Task: estimate the hybrid DFT (HSE06) result for Y on La's site next to Y on La's site in hexagonal La2O3 in P-3m1 (charge +1, spin 1/2, about Cs symmetry, nucleus: La with 7 O at 2.37 to 2.71 Å, 4.34 Å from the atom with the most spin) (remark: the isotropic part lacks core polarization).
Answer: isotropic HFCC for lanthanum-139 8.14 MHz and anisotropic HF constant b of ¹³⁹La (defined by A∥ = a + 2b) 5.26 MHz